Relaxed structures from a DFT study of the ligand transfer F* + AlCl(CH3)2 → CH3* + AlFCl(CH3), which hands CH3 to a top Si atom (originally bonded to 3 N and 1 F) on β-Si3N4(0001) with 6.0 F and 6.0 NH per nm²

They can include metastable forms and reference structures, such as a clean host or a free molecule. Learned potentials proposed many of the starting structures, and made any amorphous part.

A slab (AlC2ClF9H33N60Si45), relaxed in r2SCAN+rVV10 with the first 60 atoms held:
151
Lattice="13.1581 0 0 -6.5791 11.3953 0 0 0 25" pbc="T T F"
H 10.907 0.976 6
H 6.859 1.361 6
H 1.971 1.461 6
H 4.328 4.775 6
H 0.28 5.159 6
H 8.55 5.26 6
H -2.251 8.573 6
H 6.859 8.958 6
H 1.971 9.058 6
H 4.546 1.866 6.36
H -0.657 2.727 6.36
H 9.269 3.005 6.359
H -2.033 5.664 6.36
H 5.922 6.525 6.36
H 2.689 6.803 6.359
H 4.546 9.463 6.36
H -0.657 10.323 6.36
H -3.89 10.602 6.359
N 8.772 0 7.197
Si 10.487 0.212 7.197
Si 7.731 1.379 7.197
Si 1.52 2.207 7.197
N -0.203 2.392 7.197
N 4.609 2.426 7.197
N 8.752 2.779 7.197
N 2.193 3.798 7.197
Si 3.908 4.011 7.197
Si 1.152 5.177 7.197
Si 8.099 6.006 7.197
N -1.97 6.225 7.197
N 6.376 6.191 7.197
N 2.173 6.577 7.197
N -4.386 7.597 7.197
Si -2.672 7.809 7.197
Si 7.731 8.975 7.197
Si 1.52 9.804 7.197
N -0.203 9.989 7.197
N 4.609 10.023 7.197
N -4.406 10.375 7.197
N 4.386 0 8.649
N 10.985 1.02 8.649
N 1.97 1.372 8.649
N 6.783 1.406 8.649
Si 5.059 1.591 8.649
Si -1.152 2.42 8.649
Si 9.251 3.586 8.649
N -2.193 3.799 8.649
N 4.406 4.818 8.649
N 0.203 5.205 8.649
N 8.549 5.171 8.649
Si -1.52 5.389 8.649
Si 5.427 6.218 8.649
Si 2.672 7.384 8.649
N 4.386 7.597 8.649
N -2.173 8.617 8.649
N 1.97 8.969 8.649
N 6.782 9.003 8.649
Si 5.059 9.188 8.649
Si -1.152 10.017 8.649
Si -3.908 11.183 8.649
N 8.77 0 10.103
Si 10.486 0.199 10.09
Si 7.737 1.386 10.094
Si 1.509 2.211 10.085
N -0.218 2.387 10.102
N 4.619 2.414 10.106
N 8.754 2.794 10.102
N 2.193 3.797 10.108
Si 3.913 3.999 10.093
Si 1.162 5.186 10.092
Si 8.089 6.012 10.091
N -1.957 6.215 10.102
N 6.36 6.187 10.104
N 2.18 6.593 10.106
N -4.386 7.599 10.104
Si -2.669 7.8 10.093
Si 7.739 8.985 10.093
Si 1.508 9.808 10.093
N -0.219 9.985 10.104
N 4.621 10.011 10.105
N -4.404 10.395 10.104
N 10.949 1.025 11.533
N 1.984 1.392 11.539
N 6.794 1.378 11.539
N 4.373 4.822 11.54
N 0.218 5.171 11.538
N 8.572 5.2 11.534
N -2.201 8.62 11.538
N 1.988 8.997 11.54
N 6.8 8.985 11.542
Si 5.078 1.586 11.575
Si -1.178 2.407 11.556
Si 9.242 3.607 11.565
Si -1.501 5.385 11.565
Si 5.417 6.205 11.573
Si 2.667 7.407 11.572
Si 5.081 9.189 11.575
Si -1.16 10.002 11.574
Si -3.908 11.19 11.574
N -2.195 3.801 11.655
N 4.389 7.599 11.672
N -2.193 11.394 11.661
Si 1.516 2.256 12.933
N -0.16 2.373 12.934
N 8.701 2.748 12.939
N 6.44 6.154 12.945
N -1.968 6.283 12.941
N 2.114 6.547 12.948
N 4.615 10.1 12.947
Si 10.464 0.231 12.983
Si 7.734 1.36 12.984
N 4.594 2.481 12.955
Si 3.895 4.02 12.986
Si 1.148 5.163 12.985
Si 8.127 6.019 12.981
Si -2.684 7.815 12.983
Si 7.739 8.952 12.986
Si 1.539 9.821 12.987
N -0.146 9.967 12.952
N -4.442 10.338 12.961
N 8.774 0.004 13.131
N 2.193 3.802 13.139
N -4.379 7.597 13.131
H 4.658 1.954 13.823
H -0.621 2.64 13.795
H 9.113 3.052 13.811
H -1.937 5.765 13.81
H 5.977 6.405 13.811
H 2.544 6.84 13.817
H 4.652 9.584 13.818
H -0.614 10.249 13.809
H -3.844 10.49 13.774
F 10.934 1.077 14.25
F 6.765 8.914 14.247
F 1.933 1.406 14.273
F 6.794 1.367 14.262
F 4.349 4.871 14.252
F 0.192 5.126 14.259
F 8.626 5.196 14.251
F -2.212 8.631 14.259
F 2.048 8.998 14.252
Cl 4.225 0.102 15.658
Al 2.389 1.141 16.172
H 3.468 3.482 16.254
H -5.619 10.402 16.252
H -0.048 0.437 16.447
H 1.741 3.583 16.587
C -5.66 11.391 16.714
C 2.638 2.978 16.754
H 2.847 3.021 17.827
H -5.674 11.238 17.797

A slab (AlC2ClF9H33N60Si45), relaxed in r2SCAN+rVV10 with the first 60 atoms held:
151
Lattice="13.1581 0 0 -6.5791 11.3953 0 0 0 25" pbc="T T F"
H 10.907 0.976 6
H 6.859 1.361 6
H 1.971 1.461 6
H 4.328 4.775 6
H 0.28 5.159 6
H 8.55 5.26 6
H -2.251 8.573 6
H 6.859 8.958 6
H 1.971 9.058 6
H 4.546 1.866 6.36
H -0.657 2.727 6.36
H 9.269 3.005 6.359
H -2.033 5.664 6.36
H 5.922 6.525 6.36
H 2.689 6.803 6.359
H 4.546 9.463 6.36
H -0.657 10.323 6.36
H -3.89 10.602 6.359
N 8.772 0 7.197
Si 10.487 0.212 7.197
Si 7.731 1.379 7.197
Si 1.52 2.207 7.197
N -0.203 2.392 7.197
N 4.609 2.426 7.197
N 8.752 2.779 7.197
N 2.193 3.798 7.197
Si 3.908 4.011 7.197
Si 1.152 5.177 7.197
Si 8.099 6.006 7.197
N -1.97 6.225 7.197
N 6.376 6.191 7.197
N 2.173 6.577 7.197
N -4.386 7.597 7.197
Si -2.672 7.809 7.197
Si 7.731 8.975 7.197
Si 1.52 9.804 7.197
N -0.203 9.989 7.197
N 4.609 10.023 7.197
N -4.406 10.375 7.197
N 4.386 0 8.649
N 10.985 1.02 8.649
N 1.97 1.372 8.649
N 6.783 1.406 8.649
Si 5.059 1.591 8.649
Si -1.152 2.42 8.649
Si 9.251 3.586 8.649
N -2.193 3.799 8.649
N 4.406 4.818 8.649
N 0.203 5.205 8.649
N 8.549 5.171 8.649
Si -1.52 5.389 8.649
Si 5.427 6.218 8.649
Si 2.672 7.384 8.649
N 4.386 7.597 8.649
N -2.173 8.617 8.649
N 1.97 8.969 8.649
N 6.782 9.003 8.649
Si 5.059 9.188 8.649
Si -1.152 10.017 8.649
Si -3.908 11.183 8.649
N 8.772 0.001 10.103
Si 10.487 0.201 10.091
Si 7.737 1.386 10.094
Si 1.509 2.212 10.084
N -0.218 2.387 10.104
N 4.619 2.414 10.107
N 8.756 2.794 10.104
N 2.192 3.798 10.107
Si 3.912 4 10.094
Si 1.16 5.186 10.092
Si 8.089 6.01 10.092
N -1.957 6.215 10.104
N 6.361 6.186 10.104
N 2.176 6.593 10.104
N -4.386 7.598 10.103
Si -2.669 7.8 10.092
Si 7.739 8.982 10.092
Si 1.51 9.809 10.092
N -0.218 9.986 10.103
N 4.62 10.013 10.103
N -4.403 10.393 10.103
N 10.951 1.027 11.535
N 1.993 1.395 11.532
N 6.793 1.372 11.537
N 4.364 4.831 11.535
N 0.216 5.17 11.538
N 8.577 5.199 11.534
N -2.206 8.625 11.535
N 1.994 8.996 11.535
N 6.794 8.974 11.534
Si 5.078 1.592 11.58
Si -1.17 2.406 11.566
Si 9.243 3.603 11.571
Si -1.502 5.388 11.571
Si 5.416 6.205 11.571
Si 2.667 7.403 11.57
Si 5.077 9.187 11.571
Si -1.159 10.004 11.572
Si -3.909 11.19 11.571
N 4.386 0 11.676
N -2.192 3.8 11.671
N 4.387 7.599 11.671
Si 1.534 2.251 12.934
N -0.145 2.357 12.945
N 8.69 2.744 12.944
N 6.441 6.151 12.942
N -1.965 6.298 12.946
N 2.111 6.548 12.946
N -0.139 9.953 12.947
N 4.613 10.098 12.945
N -4.466 10.335 12.948
Si 10.465 0.231 12.983
Si 7.728 1.352 12.983
N 4.61 2.504 12.95
Si 3.896 4.035 12.99
Si 1.147 5.162 12.985
Si 8.127 6.015 12.981
Si -2.691 7.826 12.98
Si 7.725 8.942 12.98
Si 1.548 9.816 12.982
N 8.775 0.001 13.131
N 2.194 3.803 13.145
N -4.383 7.596 13.131
H -0.595 2.634 13.81
H 9.11 3.042 13.816
H -1.943 5.776 13.813
H 5.973 6.369 13.813
H 2.559 6.825 13.811
H 4.637 9.574 13.811
H -0.599 10.215 13.81
H -3.939 10.52 13.795
H 4.707 2.039 13.851
F 2.025 1.365 14.231
F 4.341 4.917 14.234
F -2.233 8.675 14.248
F 6.753 8.91 14.242
F 10.933 1.074 14.252
F 6.769 1.327 14.251
F 0.185 5.135 14.254
F 8.629 5.195 14.251
F 2.053 8.996 14.251
H -3.486 10.305 16.019
H 0.665 3.406 16.131
H -5.255 10.272 16.101
Al 2.151 1.312 16.211
H -0.327 1.947 16.309
Cl 4.078 2.266 16.316
C -4.362 10.78 16.474
C 0.609 2.427 16.617
H -4.298 10.549 17.542
H 0.519 2.622 17.689

A slab (AlC2ClF9H33N60Si45), relaxed in r2SCAN+rVV10 with the first 60 atoms held:
151
Lattice="13.1581 0 0 -6.5791 11.3953 0 0 0 25" pbc="T T F"
H 10.907 0.976 6
H 6.859 1.361 6
H 1.971 1.461 6
H 4.328 4.775 6
H 0.28 5.159 6
H 8.55 5.26 6
H -2.251 8.573 6
H 6.859 8.958 6
H 1.971 9.058 6
H 4.546 1.866 6.36
H -0.657 2.727 6.36
H 9.269 3.005 6.359
H -2.033 5.664 6.36
H 5.922 6.525 6.36
H 2.689 6.803 6.359
H 4.546 9.463 6.36
H -0.657 10.323 6.36
H -3.89 10.602 6.359
N 8.772 0 7.197
Si 10.487 0.212 7.197
Si 7.731 1.379 7.197
Si 1.52 2.207 7.197
N -0.203 2.392 7.197
N 4.609 2.426 7.197
N 8.752 2.779 7.197
N 2.193 3.798 7.197
Si 3.908 4.011 7.197
Si 1.152 5.177 7.197
Si 8.099 6.006 7.197
N -1.97 6.225 7.197
N 6.376 6.191 7.197
N 2.173 6.577 7.197
N -4.386 7.597 7.197
Si -2.672 7.809 7.197
Si 7.731 8.975 7.197
Si 1.52 9.804 7.197
N -0.203 9.989 7.197
N 4.609 10.023 7.197
N -4.406 10.375 7.197
N 4.386 0 8.649
N 10.985 1.02 8.649
N 1.97 1.372 8.649
N 6.783 1.406 8.649
Si 5.059 1.591 8.649
Si -1.152 2.42 8.649
Si 9.251 3.586 8.649
N -2.193 3.799 8.649
N 4.406 4.818 8.649
N 0.203 5.205 8.649
N 8.549 5.171 8.649
Si -1.52 5.389 8.649
Si 5.427 6.218 8.649
Si 2.672 7.384 8.649
N 4.386 7.597 8.649
N -2.173 8.617 8.649
N 1.97 8.969 8.649
N 6.782 9.003 8.649
Si 5.059 9.188 8.649
Si -1.152 10.017 8.649
Si -3.908 11.183 8.649
N 8.771 0.001 10.102
Si 10.488 0.202 10.092
Si 7.738 1.386 10.093
Si 1.508 2.212 10.085
N -0.219 2.386 10.106
N 4.619 2.415 10.106
N 8.755 2.795 10.104
N 2.192 3.798 10.106
Si 3.91 4.001 10.091
Si 1.159 5.186 10.093
Si 8.09 6.009 10.093
N -1.958 6.213 10.105
N 6.362 6.185 10.103
N 2.177 6.592 10.104
N -4.386 7.597 10.103
Si -2.669 7.798 10.092
Si 7.739 8.982 10.091
Si 1.51 9.809 10.092
N -0.219 9.986 10.104
N 4.62 10.013 10.103
N -4.403 10.392 10.103
N 10.948 1.028 11.536
N 2 1.398 11.532
N 6.792 1.372 11.538
N 4.366 4.833 11.532
N 0.216 5.17 11.539
N 8.576 5.197 11.535
N -2.209 8.626 11.535
N 1.996 8.996 11.534
N 6.793 8.973 11.532
Si 5.077 1.591 11.576
Si -1.167 2.404 11.574
Si 9.244 3.601 11.572
Si -1.502 5.387 11.573
Si 5.418 6.207 11.569
Si 2.669 7.403 11.569
Si 5.076 9.189 11.57
Si -1.16 10.001 11.572
Si -3.911 11.191 11.572
N 4.386 -0.001 11.68
N -2.192 3.798 11.673
N 4.389 7.599 11.67
Si 1.536 2.25 12.938
N -0.141 2.344 12.949
N 4.611 2.508 12.948
N 8.688 2.743 12.947
N 6.439 6.151 12.942
N -1.966 6.298 12.947
N 2.116 6.546 12.944
N -0.139 9.946 12.946
N 4.611 10.099 12.944
N -4.473 10.336 12.948
Si 10.464 0.232 12.984
Si 7.728 1.35 12.982
Si 3.89 4.039 12.981
Si 1.144 5.164 12.989
Si 8.126 6.013 12.982
Si -2.694 7.825 12.981
Si 7.722 8.94 12.979
Si 1.548 9.814 12.982
N 8.771 0 13.132
N 2.194 3.805 13.141
N -4.385 7.595 13.132
H 4.727 2.032 13.835
H -0.577 2.573 13.839
H 9.135 3.021 13.812
H -1.926 5.78 13.816
H 5.976 6.395 13.808
H 2.542 6.842 13.814
H 4.644 9.578 13.812
H -0.604 10.18 13.815
H -3.951 10.525 13.796
F 10.924 1.077 14.249
F 2.083 1.375 14.223
F 4.346 4.895 14.243
F -2.239 8.68 14.248
F 6.743 8.897 14.235
F 6.762 1.326 14.25
F 0.185 5.155 14.252
F 8.624 5.194 14.253
F 2.05 8.993 14.252
H 3.819 3.296 16.115
H -3.846 10.256 16.137
H -5.602 10.456 16.05
Al 2.099 1.366 16.217
H 4.65 1.732 16.157
Cl 0.319 2.554 16.418
C 3.784 2.288 16.536
C -4.691 10.849 16.507
H 3.954 2.4 17.611
H -4.76 10.63 17.577
